DFT results

compound  space group  system  expt.  functional  remark  valence band maximum below the vacuum level [eV]
NaAlSi  P4/nmm  (100) surface, 4.1 Å film  -  LDA  -  3.4
Ga2TeSe  -  sheet  -  HSEsol  doubtful  5.7
Ga2Al2PAs3(11-20)  R3m, rhombohedral  9.8-Å-thick slab  -  LDA  -  5.4
CdI2  R3m  sheet, 3 layers  -  PBE+D3(BJ)  -  6.2
Na2MnCl4(010)  Pbam, orthorhombic  17.6-Å-thick slab  -  BLYP  -  4.8
ilmenite CdSnO3(0001)  -  5.0-Å-thick slab  -  vdW-DF2  -  6.3
Li2ClF  P4/mmm  (110) surface, 9.5 Å film  -  PBE  doubtful: the cells may differ in a second way, such as a distortion that only some of them made, so their differences needn't come from the stated change  7.7
MgZnO2(11-20)  P3m1, trigonal  4.9-Å-thick slab  -  PBE  -  5.6
As2Te3  -  neutral Te antisite on the As site (Te_As) in a sheet, 30-atom host supercell  -  r2SCAN  doubtful  4.7
In2PAs(110)  I-42d, tetragonal  8.6-Å-thick slab  -  r2SCAN  -  5.3
Bi2Sb2Se3Te3  C2/m, monoclinic  isolated sheet, layer count 2  -  PBE+D4  -  5.0
ZnWO4  C2/c, monoclinic  isolated sheet, layer count 2  -  PBE  -  7.6
Al2TeSe  -  isolated sheet  -  LDA  -  5.7
diaspore-type HGaO2(010)  -  6.0-Å-thick slab  -  PBEsol  -  7.4
P  -  Sb on a lattice site (Sb_P) in a sheet, 1 in every 32 substituted  -  HSE06@PBE  doubtful  6.6
GaSb(110)  -  6.6-Å-thick slab  ionisation energy 4.76 eV (single crystal, (110) face, photoelectric threshold)  PBE  -  4.6
YScInN3(010)  Imm2, orthorhombic  9.5-Å-thick slab  -  HSE06  -  4.4
Ta2O5  Cmmm  (010) surface, 6.4 Å film  -  PBEsol  -  5.6
Bi2S3  R-3m  sheet, 3 layers  -  r2SCAN+rVV10  -  6.3
CdHgCl4  C2/m, monoclinic  isolated sheet, layer count 2  -  PBE+D3  -  7.6
SnPb3Se2Te2(100)  C2/m, monoclinic  21.6-Å-thick slab  -  PBE  -  3.9
Al3PAs2(010)  Cc, monoclinic  11.9-Å-thick slab  -  HSE06@PBE  -  5.9
quartz (SiO2)  P3_221, trigonal  (0001) slab, 5.5-Å-thick slab  SiO2 (amorphous): ionisation energy 9.4 eV  r2SCAN  -  8.6
MgTe(001)  Fm-3m, cubic  9.0-Å-thick slab  -  PBE  -  5.0
TiS2  P63/mmc  sheet, 1 layer  -  LDA  -  6.9
InGaZnO4(11-20)  R3m, rhombohedral  6.6-Å-thick slab  -  PBEsol  -  6.4
MgHgZnS3(11-20)  P3m1, trigonal  6.0-Å-thick slab  -  PBEsol  -  5.9
tiemannite (HgSe)  -  (110) slab, 4.3-Å-thick slab  HgSe (F-43m): ionisation energy 5.8 eV (photoelectric threshold)  r2SCAN  -  5.6
YAgTe2  P-421m  (100) surface, 13.8 Å film  -  HSE06@PBE  -  5.7
MoWS4  C2/m  sheet, 2 layers  -  PBE+D3(BJ)  -  5.3
RbBr(110)  Pm-3m, cubic  16.8-Å-thick slab  -  PBE+D3(BJ)  -  5.2
In3Ga3Se4Te2  -  isolated sheet  -  r2SCAN  doubtful  5.8